formula	symmetry	method	remark	formation energy [eV per atom]
HgZrS2	No. 166	r2SCAN	-	-1.3
In2Sc2YN5	No. 44	mBEEF	doubtful: it includes the strain energy of another functional's geometry	-1.1
Ga3B2P5	Imm2	MS1	-	-0.3
AuMgBa2	No. 156	rSCAN	-	-0.4
HfTi3Zr4N2	Fmmm	LDA	doubtful: it includes the strain energy of another functional's geometry	-1.0
Ag5Ca	No. 216	mBEEF	-	-0.2
Mg3Zr2	R-3m	r2SCAN	-	0.0
Al3GaP2Sb2	No. 115	r2SCAN	-	-0.4